Calculated properties

compound; symmetry; system; theory; remark; result
Si2Ti; Cmcm; Au diffusing by the vacancy mechanism, on the Si site, paired with a V_Si, axes a < c < b; DFT-r2SCAN; "not checked against measurements; activation energies built on it missed their lab check"; "activation energy for migration within the (010) plane 1.07 eV; upper bound on the barrier to 3D long-range migration, Em 2.39 eV; E_saddle,max (solute hops) − E_min (solute–vacancy pair) 1.07 eV"
diffusion of the interstitial H along the coincidence interface of Al-terminated θ-CuAl2(001) with O-terminated α-quartz SiO2(0001); -; matched at 3:5 surface cells, rotated by 15°, SiO2 strained by 3.5% and -0.4%; DFT-PBEsol; "the same calculation in r2SCAN missed its lab check; an idealized interface"; "Em along [010] 0.94 eV; Em along [-100] 0.94 eV; excess migration barrier over bulk for the easiest direction 0.93 eV; migration barrier in the easiest direction minus the bulk's, plus the segregation energy 0.26 eV"
diffusion of the pair of substitutional S and a vacancy on Si sites along the coincidence interface of Si-terminated CoSi2(111) with Si-terminated 3C-SiC(111); -; 9:13 surface unit cells, twist angle 13.9°, in-plane strain in SiC of 1.5% and 1.5%; DFT-PBEsol; "the same calculation in r2SCAN missed its lab check; an idealized interface"; "Em along [-101] 2.64 eV; Em along [1-21] 2.64 eV; excess migration barrier over bulk for the easiest direction 0.78 eV; migration barrier in the easiest direction minus the bulk's, plus the segregation energy -0.85 eV"
AlIr; Pm-3m; Mg diffusing by the vacancy mechanism, replacing iridium, with an iridium-site vacancy as its partner; RPBE on r²SCAN geometries; "not checked against measurements; an upper bound; activation energies built on it missed their lab check"; "barrier to long-range 3D migration 4.47 eV; E_saddle,max (solute hops) − E_min (solute–vacancy pair) 1.38 eV"
the W vacancy on Si/W-terminated C11b WSi2(103); -; ideal cut; DFT-r2SCAN; "this method missed its lab check on pure metals' adatoms; a lower path may exist; may not be converged with the cell's size; uses lower magnetic states in which it wasn't relaxed; this ideal face wouldn't be stable in equilibrium"; migration barrier parallel to [010] 2.84 eV
Ti; P6_3/mmc; Ni interstitial migration; optB86b-vdW on r²SCAN geometries; "not checked against measurements; activation energies built on it missed their lab check"; Em along [001] 0.13 eV
NiSi2; Fm-3m; Pt diffusing by the vacancy mechanism, replacing silicon, with a silicon-site vacancy as its partner; optB86b-vdW on r²SCAN geometries; "not checked against measurements; a lower, disordered structure isn't counted; an upper bound; activation energies built on it missed their lab check"; "barrier to long-range 3D migration 1.64 eV; E_saddle,max (solute hops) − E_min (solute–vacancy pair) 0.81 eV"
diffusion of the interstitial F along the Σ9 (221)[1-10] symmetric tilt grain boundary in CsCl-type NiAl; -; -; DFT-r2SCAN; not checked against measurements; "Em along [1-10] 0.67 eV; Em along [11-4] 2.30 eV; excess migration barrier over bulk for the easiest direction 0.33 eV; migration barrier in the easiest direction minus the bulk's, plus the segregation energy -1.93 eV"
diffusion of the interstitial H along the (114)[1-10] symmetric tilt grain boundary in C11b MoSi2; -; -; DFT-r2SCAN; not checked against measurements; "Em along [1-10] 0.75 eV; Em along [22-1] 1.21 eV; excess migration barrier over bulk for the easiest direction 0.39 eV; migration barrier in the easiest direction minus the bulk's, plus the segregation energy -0.44 eV"
N2TaTi; I4_1/amd; Sb interstitial migration, chemically ordered alloy; RPBE on r²SCAN geometries; not checked against measurements; "Em along [100] 2.04 eV; barrier to long-range 3D migration 2.11 eV; solution energy at the highest saddle point, relative to bulk Sb 13.96 eV; ΔE (true interstitial − most stable form, on a host atom's site) 1.51 eV; diffusion barrier between interstitial sites, excluding paths that rest on a host atom's site 1.51 eV"
RuTi; Pm-3m; Mg diffusing by the vacancy mechanism, replacing titanium, with a titanium-site vacancy as its partner; RPBE on r²SCAN geometries; "not checked against measurements; an upper bound; activation energies built on it missed their lab check"; "barrier to long-range 3D migration 2.42 eV; E_saddle,max (solute hops) − E_min (solute–vacancy pair) 1.95 eV"
diffusion of the pair of substitutional Cl and a vacancy on Si sites in bulk CoSi2; -; -; DFT-r2SCAN; this method missed its lab check; migration energy (Em) 1.94 eV